Simulation summary

We ran r²SCAN+rVV10 on a Si atom (in C3H9Si; bonded to 3 C, and to O of the surface) of the adsorbed product of the step O-H* + SiMe3(NMe2) → O-SiMe3* + HNMe2 on (0001) face of SiC (4H polytype) bearing one OH per uppermost Si atom (1.02 nm⁻² coverage) (remark: an idealized termination; the product may have lower forms) and found that its shortest Si-C bond distance is 1.86 angstrom, its largest bond length d(Si–C) is 1.88 angstrom, its Si(adsorbate)-O(surface) bond distance is 1.66 angstrom and its vertical offset Δz from the highest non-H atom of the pre-adsorption surface is 1.7 angstrom.
We ran r²SCAN+rVV10 on a Si atom (in C3H9Si; bonded to 3 C, and to Al of the surface) of the adsorbed product of the step SiMe3(NMe2) → SiMe3* + NMe2* on bare Al(111) (coverage 0.91 per nm²) (remark: the product may have lower forms) and found that its shortest Si-C bond distance is 1.88 angstrom, its largest bond length d(Si–C) is 1.89 angstrom, its Si(adsorbate)-Al(surface) bond distance is 2.55 angstrom and its vertical offset Δz from the highest non-H atom of the pre-adsorption surface is 2.8 angstrom.
We ran r²SCAN+rVV10 on a Si atom (in C3H9Si; bonded to 3 C, and to Si of the surface) of the adsorbed product of the step Si-H* + SiMe3(NMe2) → Si-SiMe3* + HNMe2 on 2×1-reconstructed Si(100) slab with both atoms of every dimer singly H-terminated (0.85 nm⁻² coverage) (remark: the product may have lower forms) and found that its shortest Si-C bond distance is 1.87 angstrom, its largest bond length d(Si–C) is 1.88 angstrom, its Si–Si bond length to the surface is 2.37 angstrom and its vertical offset Δz from the highest non-H atom of the pre-adsorption surface is 2.2 angstrom.
We ran r²SCAN+rVV10 on a Si atom (in C3H9Si; bonded to 3 C, and to P of the surface) of the adsorbed product of the step SiMe3(NMe2) → SiMe3* + NMe2* on clean InP(110) (0.68 nm⁻² coverage) (remark: the product may have lower forms) and found that its shortest Si-C bond distance is 1.86 angstrom, its largest bond length d(Si–C) is 1.88 angstrom, its Si(adsorbate)-P(surface) bond distance is 2.27 angstrom and its vertical offset Δz from the highest non-H atom of the pre-adsorption surface is 1.7 angstrom.
We ran r²SCAN+rVV10 on a Si atom (in C3H9Si; bonded to 3 C, and to N of the surface) of reacted SiMe3(NMe2) (split into C3H9Si (on N) and C2H6N (on Ta)) on clean c-TaN(100) with a distorted structure (0.65 nm⁻² coverage) (remark: the thin slab distorts; the surface is metastable, as it has a lower form; other products may be lower) and found that its shortest Si-C bond distance is 1.87 angstrom, its largest bond length d(Si–C) is 1.90 angstrom, its Si(adsorbate)-N(surface) bond distance is 1.77 angstrom and its vertical offset Δz from the highest non-H atom of the pre-adsorption surface is 2.1 angstrom.
When a Si atom (in a molecule with no bond to the surface; bonded to 3 C and Cl) of intact adsorbed SiMe3Cl on am-Al2O3 with a surface OH concentration of 7.2 per nm² (0.90 nm⁻² coverage) is calculated with r²SCAN+rVV10 (remark: one small patch, and a learned potential made the glass; the surface is metastable, as it has a lower form; at best metastable, as a reacted form is lower), the shortest Si-C bond distance is 1.84 angstrom, the largest bond length d(Si–C) is 1.86 angstrom, the Si–Cl bond length is 2.12 angstrom and the vertical offset Δz from the highest non-H atom of the pre-adsorption surface is 0.9 angstrom.
When a Si atom (in C3H9Si; bonded to 3 C, and to O of the surface) of reacted SiHMe3 (split into C3H9Si (on O) and H (on Mo)) on Mo(110), with half a layer of O in threefold hollows (2×1) (coverage 0.89 per nm²) is calculated with r²SCAN+rVV10 (remark: other products may be lower), the shortest Si-C bond distance is 1.85 angstrom, the largest bond length d(Si–C) is 1.86 angstrom, the Si(adsorbate)-O(surface) bond distance is 1.71 angstrom and the vertical offset Δz from the highest non-H atom of the pre-adsorption surface is 2.0 angstrom.
We ran r²SCAN+rVV10 on a Si atom (in C3H9O3Si; bonded to 3 C, and to O of the surface) of the adsorbed product of the step O-SiMe3* + O3 → O-SiMe2(CH2-OOOH)* (earlier: SiMe3(NMe2) binds at O-H and loses NMe2 as HNMe2) on (101)-oriented α-cristobalite SiO2 with a single-silanol surface concentration of 4.9 × 10¹⁴ cm⁻² (0.61 nm⁻² coverage) (remark: the product may have lower forms) and found that its shortest Si-C bond distance is 1.85 angstrom, its largest bond length d(Si–C) is 1.89 angstrom, its Si(adsorbate)-O(surface) bond distance is 1.65 angstrom and its vertical offset Δz from the highest non-H atom of the pre-adsorption surface is 1.2 angstrom.
We ran r²SCAN+rVV10 on a Si atom (in C3H9Si; bonded to 3 C, and to O of the surface) of reacted SiMe3(NHSiMe3) (split into C3H9Si (on O) and C3H10NSi (on Zr)) on ZrO2(-111) (monoclinic, clean surface) (0.75 nm⁻² coverage) (remark: other products may be lower) and found that its shortest Si-C bond distance is 1.86 angstrom, its largest bond length d(Si–C) is 1.88 angstrom, its Si(adsorbate)-O(surface) bond distance is 1.66 angstrom and its vertical offset Δz from the highest non-H atom of the pre-adsorption surface is 1.8 angstrom.
We ran r²SCAN+rVV10 on a Si atom (in C4H11NSi; bonded to 2 C and N, and to N of the surface) of reacted SiMe3(NMe2) (split into C4H11NSi (on N and Si), H (on N) and CH3 (on Si)) on beta-Si3N4 (0001) (clean surface) (0.67 nm⁻² coverage) (remark: the surface is metastable, as it has a lower form; other products may be lower) and found that its shortest Si-C bond distance is 1.89 angstrom, its largest bond length d(Si–C) is 1.95 angstrom, its Si–N bond length is 1.89 angstrom, its Si(adsorbate)-N(surface) bond distance is 1.79 angstrom and its vertical offset Δz from the highest non-H atom of the pre-adsorption surface is 1.2 angstrom.
We ran r²SCAN+rVV10 on a Si atom (bonded to 3 C and Cl) of intact adsorbed SiMe3Cl on clean Co(0001) (1.19 nm⁻² coverage) (remark: at best metastable, as a reacted form is lower) and found that its shortest Si-C bond distance is 1.85 angstrom, its largest bond length d(Si–C) is 1.86 angstrom, its Si–Cl bond length is 2.13 angstrom and its vertical offset Δz from the highest non-H atom of the pre-adsorption surface is 3.9 angstrom.